Simulation summary

## Zr4C3N [R-3m], +0.8% biaxial strain parallel to (10-10)
GGA-PBE results
density of states within about 0.2 eV of the Fermi level: 0.170 states/eV per atom
energy relative to the unstrained cell: 2.466 meV/atom
mean in-plane stress, positive in tension: 3.925 GPa

## GaAlSe3 [C2/m], -1% biaxial strain in the (001) plane
GGA-PBE results
remark: doubtful: the gap is so narrow that the bands may be inverted
hole mass (harmonic mean over directions): 0.469 m_e